Relaxed structures from a DFT study of interstitial Au in Ge4Se3S (P-1)

They can include metastable forms and reference structures, such as a clean host or a free molecule. Learned potentials proposed many of the starting structures, and made any amorphous part.

A periodic cell (AuGe32S8Se24, charge +3), relaxed in r2SCAN+rVV10 with forces of up to 0.12 eV/Å left:
65
Lattice="-11.7588 0.0165 -0.0215 3.5389 -2.9523 -10.8487 -3.7098 -11.5476 0.0072" pbc="T T T"
Au 0.025 -8.602 -10.563
Ge -11.762 -13.509 -9.553
Ge -5.864 -13.418 -9.577
Ge -6.968 -7.629 -9.608
Ge -4.575 -4.768 -9.483
Ge -3.346 -10.592 -9.404
Ge 1.376 -4.892 -9.357
Se -8.377 -13.779 -9.263
Ge -9.217 -10.671 -9.341
Se -2.495 -13.91 -9.171
Se -5.865 -10.893 -9.241
Se -7.099 -5.12 -9.244
Se -9.431 -8.11 -9.111
Se -3.654 -8.048 -9.118
Se -1.202 -5.091 -9.108
Se 0.008 -10.987 -9.044
Ge -1.364 -7.459 -9.011
Se -6.588 -8 -7.064
S -4.18 -5.063 -7.056
Se -7.596 -2.233 -7.056
S -8.77 -10.969 -7.01
S -2.961 -10.976 -7.031
S -9.944 -5.17 -7.01
Se -1.778 -2.176 -7.036
Se -0.603 -8.045 -6.779
Ge -5.063 -1.846 -6.761
Ge -6.4 -10.545 -6.729
Ge -7.546 -4.759 -6.738
Ge 0.756 -1.846 -6.669
Ge -12.382 -10.654 -6.558
Ge -9.763 -7.537 -6.584
Ge -1.836 -4.654 -6.571
Ge -4.18 -7.435 -6.535
Ge -1.832 -7.123 -4.538
Ge -6.844 -12.621 -4.169
Ge -4.319 -9.745 -4.15
Ge -5.527 -3.864 -4.178
Ge -10.232 -9.693 -4.071
Ge -7.981 -6.898 -4.091
Ge 0.419 -3.978 -4.128
Ge -9.025 -1.118 -4.1
Se -5.429 -6.449 -3.98
S -3.121 -3.501 -3.886
Se -4.314 -12.271 -3.833
Se -10.214 -12.233 -3.829
S -1.92 -9.453 -3.822
S -7.848 -9.301 -3.779
Se -11.192 -6.496 -3.821
S -8.978 -3.545 -3.81
Se -2.415 -6.47 -1.888
Se -5.991 -3.55 -1.682
Se -3.562 -0.664 -1.674
Se -10.741 -9.353 -1.592
Se -4.851 -9.337 -1.629
Ge -4.956 -6.854 -1.564
Se -8.294 -6.411 -1.604
Ge -2.614 -3.923 -1.59
Se -11.9 -3.565 -1.629
Se -9.463 -0.673 -1.612
Ge -13.277 -9.67 -1.425
Ge -7.395 -9.674 -1.412
Ge -8.5 -3.87 -1.442
Ge -10.811 -6.833 -1.279
Ge -6.066 -1.027 -1.349
Ge -0.213 -1.036 -1.335

A periodic cell (AuGe32S8Se24, charge +1), relaxed in r2SCAN+rVV10 with forces of up to 0.11 eV/Å left:
65
Lattice="-11.7588 0.0165 -0.0215 3.5389 -2.9523 -10.8487 -3.7098 -11.5476 0.0072" pbc="T T T"
Au 0.137 -8.641 -10.474
Ge -5.845 -13.413 -9.573
Ge -6.92 -7.659 -9.573
Ge -11.702 -13.549 -9.517
Ge -4.544 -4.786 -9.473
Ge -3.362 -10.553 -9.425
Ge 1.347 -4.883 -9.379
Se -8.35 -13.794 -9.258
Ge -9.175 -10.677 -9.329
Se -7.067 -5.14 -9.259
Se -2.458 -13.895 -9.206
Se -5.879 -10.886 -9.233
Se 0.054 -11.041 -9.082
Se -9.356 -8.131 -9.072
Se -3.683 -8.021 -9.084
Ge -1.372 -7.429 -9.12
Se -1.222 -5.036 -9.07
S -2.935 -10.971 -7.051
S -8.763 -10.989 -6.995
Se -6.6 -7.983 -7.038
S -9.934 -5.154 -7.034
S -4.194 -5.044 -7.048
Se -7.568 -2.273 -7.026
Se -1.741 -2.136 -7.039
Se -0.629 -8.03 -6.831
Ge -6.394 -10.533 -6.711
Ge -7.525 -4.796 -6.738
Ge -5.03 -1.861 -6.744
Ge 0.8 -1.828 -6.709
Ge -12.343 -10.614 -6.625
Ge -9.821 -7.518 -6.552
Ge -4.188 -7.414 -6.48
Ge -1.853 -4.612 -6.526
Ge -1.872 -7.116 -4.522
Ge -6.835 -12.636 -4.194
Ge -5.526 -3.891 -4.197
Ge -8.984 -1.159 -4.153
Ge -4.326 -9.769 -4.147
Ge -10.214 -9.741 -4.122
Ge -7.982 -6.92 -4.148
Ge -11.322 -3.959 -4.145
Se -5.465 -6.467 -4.026
S -3.12 -3.503 -3.998
Se -4.299 -12.297 -3.855
S -1.919 -9.454 -3.86
Se -11.206 -6.506 -3.881
Se -10.173 -12.28 -3.843
S -7.842 -9.327 -3.803
S -8.941 -3.568 -3.82
Se -2.494 -6.429 -1.946
Se -4.832 -9.363 -1.663
Se -11.861 -3.597 -1.665
Se -5.959 -3.6 -1.662
Se -9.435 -0.67 -1.666
Se -3.542 -0.688 -1.675
Se -10.742 -9.358 -1.643
Se -8.346 -6.437 -1.641
Ge -2.65 -3.873 -1.606
Ge -13.273 -9.672 -1.476
Ge -5.015 -6.822 -1.517
Ge -7.356 -9.701 -1.438
Ge -10.856 -6.832 -1.353
Ge -8.486 -3.902 -1.449
Ge -6.039 -1.068 -1.356
Ge -0.175 -1.075 -1.353

A periodic cell (AuGe32S8Se24, charge +3), relaxed in r2SCAN+rVV10 with forces of up to 0.10 eV/Å left:
65
Lattice="-11.7588 0.0165 -0.0215 3.5389 -2.9523 -10.8487 -3.7098 -11.5476 0.0072" pbc="T T T"
Ge -3.644 -10.413 -9.773
Ge -6.154 -13.298 -9.713
Se -2.582 -13.85 -9.469
Ge -11.837 -13.403 -9.476
Ge -6.957 -7.658 -9.473
Ge -1.066 -7.709 -9.546
Ge -9.372 -10.6 -9.398
Ge 1.413 -4.913 -9.421
Se -6.156 -10.798 -9.277
Se -3.603 -7.937 -9.256
Se -1.093 -5.167 -9.259
Ge -4.511 -4.772 -9.344
Se -0.167 -10.922 -9.222
Se -9.462 -8.054 -9.229
Se -8.569 -13.778 -9.132
Se -7.014 -5.119 -9.143
S -3.243 -10.758 -7.372
Ge -3.348 -13.071 -7.333
S -9.961 -5.187 -7.06
Se -1.92 -2.208 -7.14
S -8.956 -10.881 -7.002
Se -6.538 -7.974 -6.97
Se -0.7 -7.971 -7.022
S -4.006 -5.137 -6.993
Se -7.882 -2.229 -6.901
Ge -0.813 -10.502 -6.778
Ge -6.519 -10.52 -6.726
Ge -9.922 -7.619 -6.736
Ge -4.015 -7.559 -6.694
Ge -7.613 -4.852 -6.67
Ge -1.633 -4.777 -6.745
Ge -8.942 -13.238 -6.609
Au -13.652 -13.002 -5.441
Ge -4.253 -9.651 -4.183
Ge -7.867 -6.945 -4.153
Ge -2.932 -1.266 -4.241
Ge -10.235 -9.734 -4.1
Ge -1.955 -6.877 -4.111
Ge -11.081 -3.996 -4.066
Ge -5.367 -3.982 -4.12
Se -3.974 -12.276 -3.971
S -7.864 -9.365 -3.854
Se -5.346 -6.527 -3.878
S -1.909 -9.307 -3.787
Se -11.181 -6.525 -3.821
S -2.929 -3.62 -3.846
Se -9.933 -12.297 -3.694
S -8.641 -3.736 -3.483
Ge -8.508 -1.425 -3.52
Se -4.855 -9.382 -1.71
Se -3.294 -0.729 -1.711
Se -10.775 -9.334 -1.588
Se -8.284 -6.555 -1.592
Se -2.423 -6.446 -1.618
Se -5.726 -3.706 -1.568
Se -11.718 -3.576 -1.623
Ge -7.355 -9.735 -1.503
Ge -13.278 -9.59 -1.426
Ge -4.927 -6.844 -1.375
Ge -2.513 -3.901 -1.449
Ge -0.033 -1.089 -1.404
Se -9.286 -0.649 -1.384
Ge -10.818 -6.792 -1.297
Ge -8.242 -4.078 -1.083
Ge -5.71 -1.208 -1.117

A periodic cell (AuGe32S8Se24, charge +3), relaxed in r2SCAN+rVV10 with forces of up to 0.24 eV/Å left:
65
Lattice="-11.7588 0.0165 -0.0215 3.5389 -2.9523 -10.8487 -3.7098 -11.5476 0.0072" pbc="T T T"
Au -8.238 -11.51 -10.577
Ge -1.152 -7.631 -9.644
Ge -11.655 -13.448 -9.511
Ge -6.945 -7.74 -9.478
Ge -4.533 -4.854 -9.474
Ge 1.369 -4.796 -9.467
Ge -5.767 -13.522 -9.394
Ge -3.431 -10.575 -9.438
Se -3.64 -8.044 -9.258
Se -1.171 -5.105 -9.265
Se -2.403 -13.805 -9.241
Se -9.501 -7.996 -9.175
Se -7.048 -5.208 -9.21
Se -5.912 -10.98 -9.054
Se -0.118 -10.915 -9.128
Se -8.276 -13.852 -9.036
Ge -9.563 -10.366 -8.989
Se -0.731 -7.944 -7.081
S -4.062 -5.167 -7.105
S -10.005 -5.086 -7.076
S -3.018 -10.935 -7.04
Se -6.537 -7.995 -6.98
Se -1.632 -2.286 -6.95
Se -7.593 -2.235 -7.008
S -8.862 -10.912 -6.829
Ge -4 -7.564 -6.753
Ge -1.671 -4.834 -6.769
Ge -2.845 -13.368 -6.718
Ge -7.601 -4.788 -6.701
Ge -0.723 -10.439 -6.569
Ge -10.025 -7.448 -6.615
Ge -6.388 -10.488 -6.533
Ge -5.129 -1.887 -6.498
Ge -9.998 -9.922 -4.613
Ge -7.916 -6.939 -4.156
Ge -2.118 -6.872 -4.196
Ge 0.446 -3.921 -4.178
Ge -8.951 -1.174 -4.179
Ge -4.403 -9.739 -4.125
Ge -5.441 -3.918 -4.099
Ge -3.097 -1.122 -4.061
Se -11.328 -6.477 -3.965
Se -10.129 -12.359 -3.852
S -1.991 -9.322 -3.94
Se -5.425 -6.472 -3.862
Se -4.29 -12.267 -3.804
S -7.749 -9.364 -3.844
S -8.918 -3.578 -3.816
S -3.067 -3.537 -3.792
Se -10.721 -9.402 -1.903
Se -2.474 -6.449 -1.688
Se -11.836 -3.596 -1.702
Se -9.384 -0.679 -1.658
Ge -13.285 -9.731 -1.646
Se -4.828 -9.327 -1.636
Ge -10.826 -6.862 -1.551
Se -8.376 -6.471 -1.615
Se -5.986 -3.581 -1.615
Se -3.51 -0.682 -1.58
Ge -7.367 -9.693 -1.419
Ge -4.969 -6.799 -1.368
Ge -8.514 -3.909 -1.442
Ge -2.6 -3.921 -1.439
Ge -0.134 -1.086 -1.314
Ge -6.022 -1.032 -1.296

A periodic cell (AuGe32S8Se24, charge +2, atomic moments summing to 0.7 μB), relaxed in r2SCAN+rVV10 with forces of up to 0.24 eV/Å left:
65
Lattice="-11.7588 0.0165 -0.0215 3.5389 -2.9523 -10.8487 -3.7098 -11.5476 0.0072" pbc="T T T"
Ge -11.811 -13.462 -9.652
Ge -5.86 -13.519 -9.597
Ge -6.925 -7.769 -9.629
Ge -1.005 -7.692 -9.578
Ge 1.27 -4.767 -9.618
Ge -9.268 -10.686 -9.462
Ge -3.389 -10.668 -9.465
Ge -4.483 -4.866 -9.524
Se -7.039 -5.216 -9.373
Se -8.364 -13.904 -9.274
Se -5.921 -10.989 -9.288
Se -9.396 -8.139 -9.256
Se -3.494 -8.118 -9.309
Se -1.196 -5.17 -9.272
Se -2.539 -13.814 -9.234
Se -0.053 -10.972 -9.227
S -4.05 -5.265 -7.151
S -10.014 -5.18 -7.22
S -8.827 -11.063 -7.091
S -3.006 -10.93 -7.079
Se -6.403 -8.126 -7.141
Se -0.594 -8.006 -7.056
Ge -7.77 -4.692 -7.114
Se -7.631 -2.275 -7.115
Se -1.765 -2.258 -7.074
Ge -3.902 -7.689 -6.852
Ge -6.43 -10.673 -6.797
Ge -9.85 -7.607 -6.81
Ge -1.678 -4.808 -6.758
Ge -5.048 -1.928 -6.792
Ge -2.967 -13.357 -6.69
Ge -0.629 -10.538 -6.704
Au -6.637 -5.848 -5.376
Ge -2.227 -6.934 -4.152
Ge -11.258 -3.975 -4.154
Ge -3.095 -1.178 -4.19
Ge -10.38 -9.814 -4.118
Ge -4.456 -9.729 -4.139
Ge -5.254 -3.972 -4.054
Ge -9.044 -1.139 -4.137
Ge -8.479 -6.974 -4.043
Se -4.324 -12.292 -3.89
Se -10.247 -12.328 -3.848
S -8.03 -9.299 -3.813
S -2.088 -9.332 -3.844
Se -11.123 -6.53 -3.849
S -2.901 -3.561 -3.805
S -8.916 -3.526 -3.8
Se -4.962 -6.516 -3.622
Se -11.798 -3.596 -1.68
Se -3.585 -0.668 -1.699
Se -9.496 -0.638 -1.669
Se -10.857 -9.375 -1.643
Se -4.927 -9.447 -1.621
Se -2.309 -6.512 -1.589
Se -8.265 -6.448 -1.617
Se -5.926 -3.608 -1.643
Ge -13.387 -9.651 -1.477
Ge -7.473 -9.695 -1.421
Ge -2.53 -3.964 -1.419
Ge -8.454 -3.899 -1.437
Ge -0.218 -1.076 -1.395
Ge -10.817 -6.849 -1.3
Ge -6.064 -1.078 -1.349
Ge -4.779 -6.987 -0.979

A periodic cell (AuGe32S8Se24, charge +2, atomic moments summing to 0.7 μB), relaxed in r2SCAN+rVV10:
65
Lattice="-11.7588 0.0165 -0.0215 3.5389 -2.9523 -10.8487 -3.7098 -11.5476 0.0072" pbc="T T T"
Ge -11.868 -13.372 -9.747
Ge -5.891 -13.4 -9.684
Ge -6.953 -7.648 -9.577
Ge -9.259 -10.585 -9.512
Ge -3.336 -10.616 -9.47
Ge -1.033 -7.669 -9.518
Ge -4.567 -4.849 -9.492
Ge 1.285 -4.787 -9.471
Se -8.442 -13.831 -9.351
Se -2.635 -13.791 -9.264
Se -5.864 -10.885 -9.305
Se -3.516 -8.086 -9.278
Se -7.091 -5.124 -9.251
Se -1.212 -5.132 -9.259
Se -0.03 -10.891 -9.236
Se -9.427 -8.074 -9.222
Se -8.055 -2.236 -7.211
S -8.658 -10.975 -7.113
S -2.902 -10.929 -7.067
Se -6.476 -7.973 -7.076
S -10.119 -5.184 -7.103
S -4.08 -5.224 -7.136
Se -1.912 -2.199 -7.111
Se -0.655 -8.003 -7.011
Ge -8.219 -13.28 -6.937
Ge -6.3 -10.475 -6.805
Ge -3.963 -7.608 -6.796
Ge -7.772 -4.771 -6.829
Ge -1.75 -4.771 -6.78
Ge -2.867 -13.305 -6.707
Ge -12.285 -10.533 -6.748
Ge -9.932 -7.563 -6.734
Au -6.257 -2.918 -5.599
Ge -4.353 -9.755 -4.184
Ge -7.943 -6.858 -4.169
Ge -2.005 -6.943 -4.171
Ge -12.818 -12.634 -4.083
Ge -10.277 -9.64 -4.148
Ge 0.4 -3.948 -4.121
Ge -3.135 -1.16 -4.118
Se -11.253 -6.476 -3.853
Se -4.355 -12.293 -3.843
Se -10.309 -12.177 -3.804
S -1.97 -9.368 -3.827
S -7.875 -9.27 -3.843
Se -5.358 -6.52 -3.827
Ge -5.19 -4.104 -3.82
S -8.986 -3.505 -3.788
S -2.956 -3.592 -3.701
Se -4.899 -9.356 -1.683
Se -10.79 -9.319 -1.655
Se -8.346 -6.415 -1.677
Se -3.608 -0.636 -1.682
Se -2.422 -6.496 -1.637
Se -11.808 -3.579 -1.625
Se -5.959 -3.552 -1.577
Se -9.511 -0.633 -1.632
Ge -13.328 -9.631 -1.469
Ge -7.43 -9.638 -1.472
Ge -8.517 -3.903 -1.432
Ge -4.914 -6.857 -1.274
Ge -10.847 -6.796 -1.341
Ge -2.519 -3.989 -1.276
Ge -0.238 -1.067 -1.319
Ge -6.084 -1.002 -1.335

A periodic cell (AuGe32S8Se24, charge +1), relaxed in r2SCAN+rVV10 with forces of up to 0.31 eV/Å left:
65
Lattice="-11.7588 0.0165 -0.0215 3.5389 -2.9523 -10.8487 -3.7098 -11.5476 0.0072" pbc="T T T"
Ge -4.076 -9.917 -10.19
Au -1.807 -10.57 -9.89
Ge -7.095 -7.605 -9.596
Ge -5.8 -13.427 -9.532
Ge -1.267 -7.686 -9.466
Ge -9.231 -10.602 -9.398
Ge -4.502 -4.787 -9.446
Ge 1.325 -4.722 -9.404
Ge -11.669 -13.522 -9.348
Se -8.314 -13.776 -9.22
Se -6.089 -10.858 -9.241
Se -9.55 -8.067 -9.215
Se -3.819 -7.711 -9.162
Se -7.053 -5.123 -9.215
Se -1.195 -5.094 -9.167
Se -2.43 -13.746 -9.088
Se -11.592 -11.084 -8.637
S -9.974 -5.157 -7.063
S -8.724 -10.97 -7.013
Se -6.58 -8.011 -6.983
S -4.102 -5.02 -7.022
Se -1.704 -2.119 -7.014
Se -0.75 -7.914 -6.939
Se -7.502 -2.363 -6.893
S -3.025 -10.84 -6.822
Ge -9.996 -7.549 -6.747
Ge -7.578 -4.86 -6.735
Ge -1.701 -4.664 -6.683
Ge -4.948 -1.854 -6.709
Ge -2.902 -13.211 -6.554
Ge -6.37 -10.556 -6.646
Ge -4.095 -7.405 -6.508
Ge -0.858 -10.359 -6.036
Ge -7.728 -7.143 -4.724
Ge -4.277 -9.872 -4.345
Ge -10.182 -9.761 -4.134
Ge -1.986 -6.867 -4.115
Ge -11.317 -3.91 -4.094
Ge -5.432 -3.917 -4.132
Ge -8.942 -1.158 -4.103
Ge -3.094 -1.164 -4.104
Se -5.329 -6.494 -4.047
S -7.78 -9.45 -3.876
Se -4.277 -12.356 -3.791
Se -10.154 -12.285 -3.778
S -1.941 -9.307 -3.793
Se -11.223 -6.459 -3.812
S -3.051 -3.567 -3.756
S -8.93 -3.562 -3.744
Se -4.812 -9.395 -1.785
Se -10.728 -9.335 -1.639
Se -2.465 -6.459 -1.61
Se -8.391 -6.383 -1.637
Se -5.955 -3.612 -1.609
Se -11.861 -3.549 -1.583
Se -3.505 -0.671 -1.6
Se -9.414 -0.636 -1.622
Ge -7.307 -9.677 -1.492
Ge -4.937 -6.902 -1.529
Ge -13.236 -9.674 -1.385
Ge -2.632 -3.906 -1.368
Ge -8.486 -3.819 -1.373
Ge -10.908 -6.819 -1.314
Ge -5.997 -1.071 -1.273
Ge -0.164 -1.009 -1.273

A periodic cell (AuGe32S8Se24, charge +1), relaxed in r2SCAN+rVV10 with forces of up to 0.36 eV/Å left:
65
Lattice="-11.7588 0.0165 -0.0215 3.5389 -2.9523 -10.8487 -3.7098 -11.5476 0.0072" pbc="T T T"
Ge -4.726 -4.609 -9.924
Ge -11.821 -13.375 -9.618
Ge -6.969 -7.605 -9.553
Ge -5.918 -13.441 -9.526
Ge -3.412 -10.672 -9.451
Ge -9.318 -10.508 -9.488
Ge -1.012 -7.741 -9.504
Ge 1.384 -4.802 -9.488
Se -2.546 -13.814 -9.254
Se -8.44 -13.723 -9.262
Se -3.526 -8.152 -9.298
Se -1.108 -5.187 -9.309
Se -7.133 -5.068 -9.291
Se -5.944 -10.928 -9.231
Se -0.089 -10.87 -9.221
Se -9.459 -7.971 -9.228
S -3.874 -5.342 -7.574
S -2.994 -10.951 -7.06
S -8.889 -10.809 -7.113
Se -6.487 -7.962 -7.058
S -10.044 -5.101 -7.104
Se -7.72 -2.116 -7.101
Se -0.655 -7.994 -6.99
Se -1.751 -2.275 -7.041
Ge -1.566 -4.812 -6.854
Ge -6.504 -10.508 -6.757
Ge -3.961 -7.677 -6.849
Ge -7.634 -4.644 -6.79
Ge -2.939 -13.373 -6.744
Ge -8.912 -13.258 -6.749
Ge -0.622 -10.552 -6.707
Ge -9.906 -7.5 -6.7
Au -5.144 -4.265 -6.003
Ge -10.247 -9.682 -4.152
Ge 0.426 -3.975 -4.157
Ge -9.01 -1.142 -4.22
Ge -4.377 -9.756 -4.111
Ge -7.91 -6.865 -4.089
Ge -2.057 -6.936 -4.145
Ge -3.16 -1.186 -4.071
Se -10.207 -12.264 -3.898
Se -11.279 -6.502 -3.869
S -8.93 -3.551 -3.855
Se -4.36 -12.3 -3.812
S -1.99 -9.355 -3.793
S -7.867 -9.278 -3.785
Ge -5.323 -4.037 -3.659
Se -5.387 -6.509 -3.578
S -3.033 -3.57 -3.501
Se -10.774 -9.338 -1.66
Se -9.462 -0.658 -1.688
Se -4.872 -9.43 -1.6
Se -2.409 -6.525 -1.587
Se -8.393 -6.391 -1.616
Se -11.763 -3.611 -1.647
Se -3.622 -0.606 -1.613
Ge -8.63 -3.874 -1.465
Se -6.066 -3.465 -1.456
Ge -13.298 -9.658 -1.437
Ge -7.416 -9.63 -1.4
Ge -10.885 -6.802 -1.35
Ge -6.123 -0.883 -1.388
Ge -0.189 -1.095 -1.309
Ge -4.878 -6.951 -1.094
Ge -2.465 -4.024 -1.145

A periodic cell (AuGe32S8Se24, charge +3), relaxed in r2SCAN+rVV10 with forces of up to 0.24 eV/Å left:
65
Lattice="-11.7588 0.0165 -0.0215 3.5389 -2.9523 -10.8487 -3.7098 -11.5476 0.0072" pbc="T T T"
Ge -6.923 -7.753 -9.653
Ge -11.808 -13.474 -9.644
Ge -5.855 -13.49 -9.596
Ge -0.985 -7.684 -9.562
Ge 1.264 -4.765 -9.613
Ge -9.262 -10.698 -9.459
Ge -3.381 -10.664 -9.461
Ge -4.487 -4.852 -9.539
Se -7.044 -5.211 -9.365
Se -8.359 -13.893 -9.264
Se -5.914 -10.963 -9.267
Se -9.384 -8.14 -9.259
Se -3.474 -8.113 -9.323
Se -1.201 -5.165 -9.257
Se -2.536 -13.818 -9.228
Se -0.043 -10.985 -9.211
Se -6.387 -8.102 -7.153
S -4.063 -5.273 -7.162
S -10.008 -5.187 -7.213
S -8.82 -11.083 -7.082
S -3 -10.922 -7.08
Ge -7.779 -4.69 -7.117
Se -7.625 -2.287 -7.097
Se -1.767 -2.243 -7.081
Se -0.585 -8.006 -7.046
Ge -3.888 -7.689 -6.873
Ge -6.431 -10.661 -6.773
Ge -9.841 -7.619 -6.824
Ge -5.04 -1.944 -6.784
Ge -2.967 -13.351 -6.685
Ge -0.625 -10.539 -6.687
Ge -1.689 -4.791 -6.742
Au -6.619 -5.835 -5.381
Ge -4.457 -9.742 -4.154
Ge -2.231 -6.956 -4.174
Ge -11.246 -3.975 -4.173
Ge -3.117 -1.166 -4.198
Ge -10.397 -9.807 -4.12
Ge -9.052 -1.132 -4.132
Ge -8.474 -6.962 -4.045
Ge -5.249 -4.016 -4.038
Se -4.34 -12.302 -3.894
Se -10.258 -12.319 -3.839
S -8.046 -9.268 -3.834
S -2.09 -9.346 -3.842
Se -11.064 -6.534 -3.841
S -2.935 -3.56 -3.822
S -8.921 -3.515 -3.782
Se -4.962 -6.537 -3.62
Se -11.824 -3.602 -1.701
Se -5.935 -3.605 -1.669
Se -3.597 -0.651 -1.711
Se -9.514 -0.64 -1.665
Se -4.927 -9.452 -1.633
Se -10.856 -9.391 -1.639
Se -2.304 -6.521 -1.607
Se -8.259 -6.449 -1.635
Ge -13.391 -9.655 -1.47
Ge -7.472 -9.677 -1.425
Ge -2.547 -3.981 -1.421
Ge -8.458 -3.9 -1.424
Ge -0.237 -1.085 -1.405
Ge -10.811 -6.871 -1.283
Ge -6.07 -1.066 -1.345
Ge -4.766 -7.009 -0.954

A periodic cell (AuGe32S8Se24, charge +1), relaxed in r2SCAN+rVV10 with forces of up to 0.30 eV/Å left:
65
Lattice="-11.7588 0.0165 -0.0215 3.5389 -2.9523 -10.8487 -3.7098 -11.5476 0.0072" pbc="T T T"
Ge -11.813 -13.436 -9.655
Ge -5.867 -13.526 -9.596
Ge -6.92 -7.765 -9.615
Ge -1.026 -7.699 -9.602
Ge 1.275 -4.762 -9.634
Ge -9.283 -10.652 -9.469
Ge -3.405 -10.657 -9.47
Ge -4.473 -4.857 -9.506
Se -7.029 -5.207 -9.375
Se -8.367 -13.892 -9.276
Se -5.936 -11.001 -9.295
Se -9.403 -8.114 -9.251
Se -3.511 -8.11 -9.293
Se -1.19 -5.173 -9.293
Se -2.539 -13.805 -9.244
Se -0.069 -10.946 -9.241
S -10.014 -5.162 -7.235
S -8.834 -11.024 -7.101
S -3.005 -10.939 -7.082
Se -6.413 -8.137 -7.132
Se -0.613 -8.007 -7.073
S -4.012 -5.247 -7.14
Ge -7.755 -4.682 -7.098
Se -7.632 -2.251 -7.124
Se -1.749 -2.264 -7.07
Ge -6.433 -10.673 -6.804
Ge -3.906 -7.671 -6.826
Ge -9.873 -7.581 -6.795
Ge -1.646 -4.815 -6.777
Ge -5.058 -1.891 -6.783
Ge -2.955 -13.361 -6.704
Ge -0.628 -10.541 -6.725
Au -6.684 -5.909 -5.384
Ge -3.07 -1.204 -4.176
Ge -10.37 -9.836 -4.125
Ge -4.462 -9.723 -4.121
Ge -2.205 -6.922 -4.125
Ge -11.277 -3.971 -4.138
Ge -5.248 -3.961 -4.085
Ge -9.036 -1.157 -4.143
Ge -8.505 -7.007 -4.043
Se -10.235 -12.346 -3.851
Se -4.308 -12.29 -3.875
Se -11.195 -6.524 -3.856
S -8.023 -9.352 -3.787
S -2.095 -9.327 -3.832
S -2.858 -3.57 -3.774
S -8.913 -3.546 -3.824
Se -4.969 -6.509 -3.652
Se -11.758 -3.595 -1.652
Se -3.569 -0.699 -1.681
Se -9.464 -0.643 -1.669
Se -10.856 -9.375 -1.648
Se -4.934 -9.436 -1.61
Se -8.283 -6.454 -1.596
Se -2.331 -6.515 -1.568
Se -5.917 -3.626 -1.634
Ge -13.376 -9.657 -1.473
Ge -8.449 -3.905 -1.458
Ge -7.478 -9.726 -1.419
Ge -2.5 -3.963 -1.401
Ge -6.051 -1.111 -1.35
Ge -0.184 -1.075 -1.376
Ge -10.829 -6.846 -1.311
Ge -4.826 -6.953 -1.053

A periodic cell (AuGe32S8Se24, charge +3), relaxed in r2SCAN+rVV10 with forces of up to 0.11 eV/Å left:
65
Lattice="-11.7588 0.0165 -0.0215 3.5389 -2.9523 -10.8487 -3.7098 -11.5476 0.0072" pbc="T T T"
Ge -0.219 -13.132 -10.069
Ge -3.562 -10.412 -9.595
Ge -6.939 -7.649 -9.556
Ge -5.884 -13.347 -9.474
Ge -1.084 -7.6 -9.511
Ge -9.315 -10.544 -9.433
Ge -4.415 -4.766 -9.368
Se -6.955 -5.091 -9.294
Ge 1.386 -4.766 -9.328
Se -8.386 -13.776 -9.192
Se -6.045 -10.837 -9.214
Se -0.106 -10.793 -9.202
Se -9.438 -8.001 -9.231
Se -3.616 -7.9 -9.238
Se -1.124 -5.077 -9.133
Se -2.494 -13.758 -9.009
S -3.111 -10.659 -7.157
Se -7.492 -2.33 -7.078
S -8.906 -10.887 -7.048
Se -0.657 -7.958 -6.99
Se -6.551 -7.928 -7.033
S -9.857 -5.172 -7.028
S -4.021 -5.078 -6.986
Se -1.771 -2.123 -6.891
Ge -3.17 -12.918 -6.799
Ge -7.443 -4.933 -6.788
Ge -8.705 -13.3 -6.716
Ge -6.533 -10.467 -6.703
Ge -0.683 -10.461 -6.726
Ge -9.864 -7.597 -6.728
Ge -4.029 -7.51 -6.714
Ge -1.632 -4.749 -6.636
Ge -8.185 -1.944 -4.833
Au -2.349 -12.676 -4.467
Ge -11.138 -4.048 -4.173
Ge -10.311 -9.701 -4.147
Ge -7.929 -6.962 -4.1
Ge -2.087 -6.809 -4.073
Ge -5.368 -4.009 -4.086
Ge -3.263 -1.184 -4.116
Ge -4.513 -9.519 -3.996
S -8.639 -3.978 -3.852
Se -10.05 -12.319 -3.849
S -7.933 -9.388 -3.752
S -2.126 -9.234 -3.784
Se -11.288 -6.54 -3.794
Se -5.397 -6.543 -3.757
S -3.01 -3.561 -3.753
Se -4.571 -12.039 -3.51
Se -9.563 -0.682 -2.086
Se -11.744 -3.619 -1.684
Se -10.861 -9.414 -1.65
Se -8.352 -6.527 -1.564
Se -2.484 -6.41 -1.574
Se -5.856 -3.639 -1.579
Se -3.64 -0.671 -1.569
Ge -13.368 -9.736 -1.527
Se -5.035 -9.245 -1.458
Ge -7.601 -9.699 -1.359
Ge -2.519 -3.884 -1.367
Ge -10.874 -6.867 -1.262
Ge -8.361 -3.987 -1.349
Ge -5.001 -6.676 -1.219
Ge -6.11 -1.149 -1.248
Ge -0.085 -1.195 -1.057
